Calculated properties

crystal, symmetry, case, theory, strain energy per atom [meV atom⁻¹], "average in-plane normal stress (+ tensile, − compressive) [GPa]"
BaTiS₄, No. 15, -1% biaxial strain in the (100) plane, r2SCAN, 1.526, -0.800
Mo2As3, C2/m, -0.8% biaxial strain in the (001) plane, PET-MAD-S 1.6 (machine-learned potential), 1.524, -1.720